Simulation summary

Q: What does HSE06 give for the copper-sulfur pair (Cu<sub>i</sub>–S<sub>O</sub>) in monoclinic HfO<sub>2</sub> in P2<sub>1</sub>/c (ground-state configuration in each charge state) (remark: not checked against measurements)?
A: The ΔE<sub>form</sub> at ε<sub>vol</sub> = -1.5% (hydrostatic), q = -1, E<sub>F</sub> at VBM is 408 meV, the ΔE<sub>form</sub> at ε<sub>vol</sub> = +1.5% (hydrostatic), q = -1, E<sub>F</sub> at VBM is -379 meV, the ΔE<sub>form</sub> (-2% biaxial strain, (001) plane, q = -1, E<sub>F</sub> at VBM) is 596 meV, the ΔE<sub>form</sub> (+2% biaxial strain, (001) plane, q = -1, E<sub>F</sub> at VBM) is -547 meV, the ΔE^f (q = -1, E<sub>F</sub> = E<sub>v</sub>, σ ∥ [100], ε = -1%) is 194 meV and the ΔE^f (q = -1, E<sub>F</sub> = E<sub>v</sub>, σ ∥ [100], ε = +1%) is -202 meV.

Q: What does r2SCAN+rVV10 give for (001)-oriented polar orthorhombic ZrO<sub>2</sub> (space group Pca2_1) between short-circuited titanium-terminated TiN(111) electrodes (8 cation planes thick, rock-salt TiN strained to fit the film, abrupt single-domain model, polarization counted from cubic fluorite, with 1/2 O removed and 1/2 F added for each outermost cation at its top interface, polarized away from the top interface, at the interface that the polarization points away from) (remark: not checked against measurements)?
A: The largest outward offset of the film's O from its terminal cation layer is 1.76 Å.

Q: What does r2SCAN+rVV10 give for a shorted capacitor of wurtzite ZnO (0001) between C-ended TaC(111) electrodes (8 cation planes thick, rock-salt TaC strained to fit the film, abrupt single-domain model, planes counted from the interface that the polarization points away from) (remark: not checked against measurements)?
A: The avg. cation Bader charge, cation plane no. 1 is 1.29 e, the avg. cation Bader charge, cation plane no. 2 is 1.25 e, the avg. cation Bader charge, cation plane no. 3 is 1.26 e, the avg. cation Bader charge, cation plane no. 4 is 1.26 e, the avg. cation Bader charge, cation plane no. 5 is 1.26 e and the avg. cation Bader charge, cation plane no. 6 is 1.26 e.

Q: What does transition-state theory with Eckart tunneling on r2SCAN-D4//ωB97X-D3(BJ) give for the gas-phase protolysis Al(CH3CH(CH3)O)(CH3)(NH2) + NH3 → Al(CH3CH(CH3)O)(NH2)2 + CH4 (remark: the same calculation in ωB97M-V missed its lab check on rates)?
A: The common logarithm of the high-pressure limiting rate coefficient in cm³ molecule⁻¹ s⁻¹ at 100 °C is -16.2, the common logarithm of the high-pressure limiting rate coefficient in cm³ molecule⁻¹ s⁻¹ at 200 °C is -15.7, the common logarithm of the high-pressure limiting rate coefficient in cm³ molecule⁻¹ s⁻¹ at 300 °C is -15.3 and the common logarithm of the high-pressure limiting rate coefficient in cm³ molecule⁻¹ s⁻¹ at 400 °C is -14.9.

Task: estimate the r2SCAN with semicore states result for an O atom (bonded to 2 In and 2 Zn at 1.96 to 2.20 Å) in amorphous mixed oxide of indium, gallium and zinc in the atomic proportions 2:1:2 (undefected host, quenched structure no. 5) (remark: such values missed their lab check; a learned potential made the glass).
Answer: nuclear quadrupole coupling constant C_Q of ¹⁷O -2.32 MHz

Task: estimate the LAK on r2SCAN geometries result for an O atom (bonded to 3 Ga; to 1 In and 3 Ga without the defect; 2.48 Å from the defect) at an O vacancy holding two H (charge 0; as two H on metals; the missing O was bonded to 3 Ga; nearest metals Ga at 1.9 Å, Ga at 2.3 Å, Ga at 2.7 Å, Ga at 3.0 Å and Ga at 3.3 Å) in In-Ga-O in the amorphous phase (In:Ga at. ratio 1:2) (remark: such values missed their lab check; a learned potential made the glass; includes a lasting rearrangement of the glass).
Answer: nuclear quadrupole coupling constant C_Q of ¹⁷O 4.07 MHz

Q: What does HSE06 (relaxed in HSE06) + transition-state theory with r2SCAN prefactors give for interstitial hydrogen in amorphous indium gallium oxide (In:Ga = 1:1) (180-atom model no. 6) (remark: a learned potential made the glass; the activation energy is too high, to judge by measurements)?
A: The log10 D<sub>0</sub> (cm²/s), q = +1, 100–400 °C is -1.4.

Q: What does r2SCAN molecular dynamics give for the recoil ejection of O from the surface of β-Ga<sub>2</sub>O<sub>3</sub>(010) (clean, reconstructed surface) (outermost O atom held by 2 O-Ga bonds to the surface, recoil direction 25° from the outward normal with random open azimuth, 1.37 nm² cell, 0 K) (remark: not checked against measurements; a weaker kick sends it skimming sideways, and might free it in the end)?
A: The E<sub>th</sub> for recoil ejection is 9.01 eV and the ratio of threshold recoil energy to frozen-atom removal energy is 1.42.

Task: estimate the r2SCAN with half a core hole result for an O atom (neighbours Ga at 1.83 Å (which has 4 O), Ga at 1.85 Å (4 O), In at 2.19 Å (6 O)) in amorphous mixed oxide of indium, gallium and zinc in the atomic proportions 2:3:1 (sample 1, generated by quenching, no defect introduced, smeared by 1 eV, energy axis anchored to the peak position measured for ZnO) (remark: not checked against measurements; a learned potential made the glass).
Answer: O K-edge peak absorption cross section (single peak) 1.26 Mb

Task: estimate the r2SCAN+rVV10 result for the reaction O-H* + SiH3(NiPr2) → O-SiH3* + HNiPr2 (first ligand exchange) on hydroxylated anatase TiO<sub>2</sub>(001), OH_t density = 4.7 nm⁻² (t = terminal) (1.28 nm² surface cell).
Answer: length of the newly formed Si-O bond in the product 1.66 Å

Q: What does HSE06 give for the Ga_Si defect near the interface of Si<sub>3</sub>N<sub>4</sub> with the polar faces of Al<sub>0.25</sub>Ga<sub>0.75</sub>N (2.8 Å into the amorphous Si3N4 from interface 2, the N face, (000-1), of Al0.25Ga0.75N against Si3N4, at a site bonded to 4 N) (remark: one site in one model)?
A: The total spin magnetisation in charge state -3 is 0.00 Bohr magnetons, the shortest bond length of the Ga atom, to N, charge state -3 is 1.905 Å and the IAO charge on the gallium atom (q = -3) is 0.76 e.

Q: What does G0W0@ωB97X-D3(BJ)//ωB97X-D3(BJ) give for gaseous GaF3(py) (name: trifluoro(pyridine)gallium) (remark: not checked against measurements)?
A: The IE of occupied level 14, numbered from the top with degenerate levels merged is 17.8 eV, the IE of occupied level 15, numbered from the top with degenerate levels merged is 19.4 eV, the IE of occupied level 16, numbered from the top with degenerate levels merged is 22.1 eV, the IE of occupied level 17, numbered from the top with degenerate levels merged is 25.9 eV, the IE of occupied level 18, numbered from the top with degenerate levels merged is 26.7 eV and the IE of occupied level 19, numbered from the top with degenerate levels merged is 26.8 eV.

Q: What does HSE06 give for Li on Al's site in alpha-Al2O3 in R-3c (net spin 0 μB at charge 0 and 1 μB at charge -1) (remark: from an extrapolated curve; such values missed their lab check)?
A: The lattice relaxation energy in charge state 0, starting from the relaxed structure of charge state -1 is 2.14 eV.

Task: estimate the r2SCAN+rVV10 result for Pca2₁ HfO<sub>2</sub> with La on 12.5% and Mo on 6.25% of the cation sites (mechanically free, single Hf<sub>26</sub>La<sub>4</sub>Mo<sub>2</sub>O<sub>64</sub> SQS, monodomain, long axis as 1, polarization as 3, sign of P taken from the fluorite reference).
Answer: piezoelectric tensor component e33 at fixed internal coordinates 0.57 C m⁻², ionic contribution to the piezoelectric coefficient e33 -2.35 C m⁻² and clamped-ion elastic constant C33 425 GPa

Q: What does r2SCAN molecular dynamics give for the recoil ejection of SiF from the surface of Si0.5Ge0.5(100)-(2×1), with one H on each dimer atom, then modified (H replaced by F: 1.6 per nm²) (kick along the outward normal to the group SiF as a whole, which has 1 Si-Si and 2 Si-Ge bonds to the surface and whose Si lies 1.55 Å below the highest atom, 1.22 nm² cell at 0 K, one trajectory after a recoil of 7.872 eV)?
A: The atomic-sphere magnetic moment of the SiF group at t = 107.8 fs is 0.17 Bohr magnetons, the atomic-sphere magnetic moment of the SiF group at t = 136.3 fs is 0.22 Bohr magnetons and the atomic-sphere magnetic moment of the SiF group at t = 170.8 fs is 0.24 Bohr magnetons.

Task: estimate the r²SCAN result for interstitial hydrogen in amorphous indium silicon oxide (In:Si = 5:1) (q = +1, O–H group with O–In = 2.08, 2.14 Å and H···O = 1.71 Å to the next O) (remark: a learned potential made the glass; this method's wavenumbers just missed their lab check).
Answer: ω(O-H), harmonic stretch 3378 cm⁻¹, d_O-H 0.982 Å and H Bader charge 0.64 e